ruthenium(0001) carrying a quarter monolayer of oxygen in hcp hollows, (2×2), band of the in-plane vibration of H bonded to three Ru (the higher in wavenumber of 2 such; one mode per cell) at the reacting site after the step RuCp2 → C10H9Ru* + H* (RuCp2 dissociates at a C-H bond of a ring), cell area 1.0 nm² by rev-vdW-DF2 (remark: not checked against measurements; the product may have lower forms) → I_IR per cell (E ⊥ surface) 0.1 km/mol
H/Si(110) (H-capped everywhere but the reacting site), band of the Si-H stretch of SiH bonded to three Si (one mode per cell) beside the reacting site before the step Si2H6(g) → SiH3* + SiH3* (at two bonded surface atoms (bare Si and bare Ge)), cell area 1.3 nm² by r²SCAN+rVV10 (remark: not checked against measurements) → I_IR per cell (E ⊥ surface) 11 km/mol